Calculated properties

1. Sc4Ni2In5 in Pbam, no. 55: r2SCAN heat of formation -0.52 eV per atom
2. ThS in Fm-3m, no. 225: r2SCAN heat of formation -2.04 eV per atom [observed: formation enthalpy = -94.5 kcal/mol, or -2.05 eV/atom (single crystal, 298 K)]
3. BiPd2Te2 in P63/mmc, no. 194: r2SCAN+rVV10 heat of formation -0.34 eV per atom
4. CaPd4Si2 in P42/mnm, no. 136: r2SCAN heat of formation -0.77 eV per atom